Calculated properties

| Crystal | Case | Functional | Remark | Core-level Hf 4f7/2 binding-energy shift (relative to the substrate's own line) [eV] | Initial-state part of the Hf 4f7/2 shift (relative to the substrate's own line) [eV] | Final-state (screening) part of the Hf 4f7/2 shift (relative to the substrate's own line) [eV] |
|---|---|---|---|---|---|---|
| amorphous HfO2 with 6.7 OH per nm² | Hf atom (in C6H16HfN2; bonded to 2 N, and to 3 O of the surface) of the adsorbed product of the step O-H* + O-Hf(NEtMe)3* → (O)2Hf(NEtMe)2* + HNEtMe (earlier: Hf(NEtMe)4 binds at O-H and loses NEtMe as HNEtMe), coverage 0.84 per nm² | r2SCAN ΔSCF on r2SCAN+rVV10 geometries | its lab check passed, but had no case like this; one small patch, and a learned potential made the glass; the product may have lower forms; less sure for a transition metal in a compound | -0.35 | -0.42 | 0.07 |